Task: estimate the r2SCAN+rVV10 result for YPtAuCd in F-43m, no. 216.
Answer: bulk modulus B_0 118 GPa

Task: estimate the r2SCAN+U+rVV10 result for PrCu3ScTc3O12 in R-3, no. 148.
Answer: bulk modulus B_0 224 GPa

Task: estimate the DFT-r2SCAN result for Ti2NbAl in Cmcm.
Answer: bulk modulus B_0 134 GPa

Q: What does DFT-r2SCAN give for CaCoBH in P4/nmm?
A: The bulk modulus B_0 is 92 GPa.

Task: estimate the DFT-r2SCAN result for Mg2Rh5ZnB2 in P4/mbm.
Answer: bulk modulus B_0 191 GPa

Q: What does DFT-r2SCAN give for CoPdGe in Pnma, no. 62?
A: The bulk modulus B_0 is 172 GPa.

Q: What does DFT-r2SCAN give for Fe3NS2 in Imm2?
A: The bulk modulus B_0 is 87 GPa.

Task: estimate the DFT-r2SCAN result for Ni2GaAs in Pmn21, no. 31.
Answer: bulk modulus B_0 143 GPa

Q: What does DFT-r2SCAN give for BC3N in R3m?
A: The bulk modulus B_0 is 420 GPa.

Task: estimate the DFT-r2SCAN result for MgB2O4 in Pccn.
Answer: bulk modulus B_0 134 GPa

Task: estimate the DFT-r2SCAN result for Hf3V8Cr in P3m1.
Answer: bulk modulus B_0 112 GPa

Task: estimate the DFT-r2SCAN result for Li2NiMo3N6 in P6322.
Answer: bulk modulus B_0 202 GPa

Task: estimate the DFT-r2SCAN result for CoGeS3 in Cc, no. 9.
Answer: bulk modulus B_0 36 GPa

Q: What does DFT-r2SCAN give for Na4Li2ZrTi3Te9 in P3m1?
A: The bulk modulus B_0 is 31 GPa.

Q: What does r2SCAN+rVV10 give for CsInPo2 in I4/mcm, no. 140?
A: The bulk modulus B_0 is 18 GPa.

Q: What does r2SCAN+U give for Fe2RuO6 in P42/mnm, no. 136?
A: The bulk modulus B_0 is 200 GPa.

Task: estimate the DFT-r2SCAN result for Ba4Mn2TaSbO11F in I4mm.
Answer: bulk modulus B_0 147 GPa

Task: estimate the r2SCAN+U result for MgMn3O4 in P-43m.
Answer: bulk modulus B_0 120 GPa

Q: What does DFT-r2SCAN give for Mn2RuP in P4/mmm, no. 123?
A: The bulk modulus B_0 is 153 GPa.

Q: What does r2SCAN+rVV10 give for KGaSe2 in I-4m2, no. 119?
A: The bulk modulus B_0 is 39 GPa.

Task: estimate the DFT-r2SCAN result for Zr2SnSb3 in P-4m2.
Answer: bulk modulus B_0 91 GPa

Q: What does DFT-r2SCAN give for Ag2CdSnTe4 in P-42m, no. 111?
A: The bulk modulus B_0 is 41 GPa.

Q: What does DFT-r2SCAN give for In4C4PH12ClF12 in F-43m, no. 216?
A: The bulk modulus B_0 is 65 GPa.

Task: estimate the r2SCAN+U result for Cr5Nb2W2O18 in P42nm, no. 102.
Answer: bulk modulus B_0 232 GPa

Task: estimate the DFT-r2SCAN result for Ta2PbSe in P4/nmm, no. 129.
Answer: bulk modulus B_0 48 GPa

Q: What does r2SCAN+rVV10 give for indium monoselenide in R-3, no. 148?
A: The bulk modulus B_0 is 20 GPa.
Measurements on InSe (phase not stated) find a bulk modulus of 24 GPa.

Q: What does DFT-r2SCAN give for NaNbO3 in I4/m?
A: The bulk modulus B_0 is 40 GPa.
Measurements on NaNbO3 (Pbcm) find a bulk modulus of 157.5 GPa (298 K).

Task: estimate the DFT-r2SCAN result for MnIrB in Amm2, no. 38.
Answer: bulk modulus B_0 227 GPa

Task: estimate the r2SCAN+U+rVV10 result for (H3O)Fe(AsF6)2F in Pnma, no. 62.
Answer: bulk modulus B_0 23 GPa

Task: estimate the DFT-r2SCAN result for ScCo4Be8 in I4/mmm, no. 139.
Answer: bulk modulus B_0 140 GPa

Q: What does DFT-r2SCAN give for La2CoTiAsN3 in P4/nmm, no. 129?
A: The bulk modulus B_0 is 126 GPa.

Task: estimate the r2SCAN+rVV10 result for CsRb3CaCr3Br6Cl6 in R-3, no. 148.
Answer: bulk modulus B_0 33 GPa